{"compound": "Ba2RbSb5", "space_group": "Cmc21", "system": "H interstitial (H_{i})", "method": "r2SCAN+rVV10, against HSE06's band edges", "defect's deepest level, from the nearer band edge [eV]": 0.26, "defect's donor level, below the conduction-band bottom [eV]": 0.39, "defect's acceptor level, above the valence-band top [eV]": 0.26, "formation energy of interstitial H⁺ at the valence-band top [eV]": 1.13}
{"compound": "ZrTiO4 (zirconium titanate)", "space_group": "P21212", "system": "Zn interstitial (Zn_{i})", "method": "r2SCAN, against HSE06's band edges", "defect's deepest level, from the nearer band edge [eV]": 0.58}
{"compound": "alpha-tin difluoride", "system": "H interstitial (H_{i})", "method": "r2SCAN+rVV10, against HSE06's band edges", "defect's deepest level, from the nearer band edge [eV]": 1.77, "defect's donor level, below the conduction-band bottom [eV]": 1.77, "defect's acceptor level, above the valence-band top [eV]": 2.01, "formation energy of interstitial H⁺ at the valence-band top [eV]": -0.38}
{"compound": "PtCa3Sb2", "space_group": "Pnma", "system": "H interstitial (H_{i})", "method": "a hydrogen-like model (on r2SCAN+rVV10's band mass)", "remark": "a hydrogen-like estimate", "defect's deepest level, from the nearer band edge [eV]": 0.02, "defect's acceptor level, above the valence-band top [eV]": 0.02}
{"compound": "Ag2MgGeO4", "space_group": "I-4", "system": "interstitial Co", "method": "r2SCAN, against HSE06's band edges", "defect's deepest level, from the nearer band edge [eV]": 0.76}
{"compound": "M-yttrium orthotantalate", "space_group": "C2/c", "system": "Mg interstitial (Mg_{i})", "method": "r2SCAN, against HSE06's band edges", "defect's deepest level, from the nearer band edge [eV]": 1.21}
{"compound": "wurtzite magnesium selenide", "space_group": "P63mc", "system": "native Mg interstitial (Mg_{i})", "method": "r2SCAN+rVV10, against HSE06's band edges", "defect's deepest level, from the nearer band edge [eV]": 0.99}
{"compound": "Zn2K2O3", "space_group": "P21/c", "system": "Ag interstitial (Ag_{i})", "method": "r2SCAN, against HSE06's band edges", "defect's deepest level, from the nearer band edge [eV]": 0.06}
{"compound": "TiNF (titanium nitride fluoride)", "space_group": "Pmmn", "system": "Al-on-Ti substitution (Al_{Ti})", "method": "a hydrogen-like model (on r2SCAN+rVV10's band mass)", "remark": "a hydrogen-like estimate", "defect's deepest level, from the nearer band edge [eV]": 0.00, "defect's acceptor level, above the valence-band top [eV]": 0.00}
{"compound": "CdCu2GeTe3Se", "space_group": "Cm", "system": "H interstitial (H_{i})", "method": "r2SCAN+rVV10, against HSE06's band edges", "defect's deepest level, from the nearer band edge [eV]": 0.19, "defect's donor level, below the conduction-band bottom [eV]": 0.19, "defect's acceptor level, above the valence-band top [eV]": 0.46, "formation energy of interstitial H⁺ at the valence-band top [eV]": 1.38}
{"compound": "orthorhombic silicon(IV) selenide", "space_group": "Ibam", "system": "P-on-Si substitution (P_{Si})", "method": "r2SCAN+rVV10, against HSE06's band edges", "defect's deepest level, from the nearer band edge [eV]": 1.28, "dopant donor level below the conduction-band bottom [eV]": 1.34, "defect's acceptor level, above the valence-band top [eV]": 1.62}
{"compound": "Ge2SiSe6", "space_group": "C2/c", "system": "Ga-on-Ge substitution (Ga_{Ge})", "method": "r2SCAN+rVV10, against HSE06's band edges", "defect's deepest level, from the nearer band edge [eV]": 0.41, "dopant acceptor level above the valence-band top [eV]": 0.41}